Simulation summary

According to PBEsol, PbTi$_{3}$Ca$_{2}$O$_{10}$ (P$\bar{1}$) has a hole effective mass m$_{h}$* harmonically averaged over directions of 4.311 m0 and a CaTi$_{2}$O$_{5}$–CaPb$_{2}$O$_{5}$ mixing energy (P$\bar{1}$ endmembers as reference) of 10.56 meV atom⁻¹.